Simulation summary

clean Si(001)-2×1, calculated in a cell of four dimers, reaction SiH2Cl2(g) → SiH2Cl* + Cl* (dissociative adsorption; the two halves go to facing atoms of two dimer rows) at whichever two nearby dimer atoms give the lowest path (bare Si and bare Si), surface cell area 1.18 nm² by r2SCAN+rVV10 (remark: a state with two lone dangling bonds may have a lower, spin-polarized form; its electronic state is in doubt) → length of the newly formed Si-Si bond in the product 2.35 angstrom, new Cl-Si bond length in the product 2.08 angstrom